First-principles data

When a nitrogen dopant on a selenium site adjacent to an oxygen dopant on a selenium site in 2H-WSe2 (2H polytype, at the measured lattice, charge -1, atom: O with 3 W at 2.09 Å and 1 N at 2.40 Å, part of the defect) is calculated with HSE06 ΔSCF on r2SCAN geometries (remark: such values missed their lab check), the core-level O 1s binding-energy shift (relative to O on Se's site at charge 0) is -0.75 eV.
We ran LAK ΔSCF on r2SCAN geometries on an O atom (neighbours Ga at 1.81 Å (which has 4 O), Zn at 1.92 Å (4 O), Zn at 1.94 Å (4 O)) in amorphous Ga-Zn-O with Ga:Zn = 1:2 (defect-free, quenched sample 1) (remark: not checked against measurements; a learned potential made the glass) and found that its core-level O 1s binding-energy shift (relative to its element's mean in the defect-free film) is -0.79 eV.
When an O atom (bonded to 1 C at 1.39 Å and 1 Si at 1.64 Å with an angle of 104°; bonded to the added C; 2.0 Å into the amorphous SiO2 from the interface at the C face (000-1) of 4H-SiC) at interstitial C (charge -1; spin moment 1 μB; 1.8 Å into the amorphous SiO2 from the interface at the C face (000-1) of 4H-SiC) in a stack of SiO2/4H-SiC (polar faces) is calculated with HSE06 ΔSCF (remark: atoms' shifts narrowly missed their lab check; one small model of the interface; the mean of any spin-split line), the core-level O 1s binding-energy shift (relative to the mean line inside the amorphous SiO2 without the defect) is -1.11 eV.
We ran r2SCAN ΔSCF on an O atom (of a hydroxyl; neighbours Ga at 1.97 Å (which has 5 O), Ga at 2.09 Å (5 O), Zn at 2.35 Å (5 O); H at 0.971 Å; 0.97 Å from the defect) at interstitial H (charge -1; as a hydroxyl; nearest metals Ga at 2.5 Å, Ga at 2.5 Å, Ga at 2.8 Å, Ga at 2.9 Å and In at 3.0 Å) in InGaZnO4 in the amorphous state (remark: a learned potential made the glass; metals trap two of the electrons, and in HSE06 such forms are almost never as stable as charge +1; includes a lasting rearrangement of the glass; without the cell's charged background, about 0.2 eV higher per unit of positive charge) and found that its core-level O 1s binding-energy shift (relative to its element's mean in the defect-free film) is 1.19 eV.
When the oxygen vacancy in tetragonal SnO (charge 0, atom: O with 4 Sn at 2.22 to 2.24 Å, 2.7 Å from the defect) is calculated with r2SCAN ΔSCF (remark: such values missed their lab check), the core-level O 1s binding-energy shift (relative to the perfect crystal) is -0.05 eV, the initial-state part of the O 1s shift (relative to the perfect crystal) is 0.11 eV and the final-state (screening) part of the O 1s shift (relative to the perfect crystal) is -0.16 eV.
When an O atom (bonded to 1 Si at 1.63 Å, 1 Al at 1.82 Å and 1 Hf at 2.23 Å; 0.2 Å into the amorphous HfO2 from the SiO2/HfO2 interface nearest the channel's lower face) in a stack of Al-doped HfO2/SiO2 bilayer on the Si(001) substrate is calculated with PBEsol ΔSCF on HSE06 geometries (remark: atoms' shifts narrowly missed their lab check; one small model of the interface; includes this model's interface dipole), the core-level O 1s binding-energy shift (relative to the mean line inside the amorphous SiO2 on the channel's upper face) is 0.42 eV, the initial-state part of the O 1s shift (relative to the mean line inside the amorphous SiO2 on the channel's upper face) is 0.79 eV and the final-state (screening) part of the O 1s shift (relative to the mean line inside the amorphous SiO2 on the channel's upper face) is -0.37 eV.
We ran PBEsol ΔSCF on HSE06 geometries on an O atom (bonded to 1 H at 0.97 Å, 1 Si at 1.74 Å and 1 Al at 1.82 Å; bonded to the added H; 1.2 Å into the amorphous SiO2 from the interface) at interstitial H (charge +1; 1.9 Å into the amorphous SiO2 from the interface) in a stack of amorphous Al2O3 film on amorphous SiO2 (remark: atoms' shifts narrowly missed their lab check; one small model of the interface; includes this model's interface dipole) and found that its core-level O 1s binding-energy shift (relative to the mean line inside the amorphous Al2O3 without the defect) is 3.83 eV, its initial-state part of the O 1s shift (relative to the mean line inside the amorphous Al2O3 without the defect) is 3.05 eV and its final-state (screening) part of the O 1s shift (relative to the mean line inside the amorphous Al2O3 without the defect) is 0.78 eV.
When an O atom (bonded to 3 Al at 1.78 to 1.86 Å; 5.3 Å from the defect's centre; 3.4 Å into the amorphous Al2O3 from the interface at the Ga face (0001) of Al0.25Ga0.75N) at an O vacancy (charge 0; 4.8 Å into the amorphous Al2O3 from the interface at the Ga face (0001) of Al0.25Ga0.75N) in a stack of Al2O3 on (0001)-oriented Al0.25Ga0.75N is calculated with HSE06 ΔSCF (remark: atoms' shifts narrowly missed their lab check; one small model of the interface; the glass has partly ordered; atoms move off their sites), the core-level O 1s binding-energy shift (relative to the mean line inside the amorphous Al2O3 without the defect) is -0.12 eV.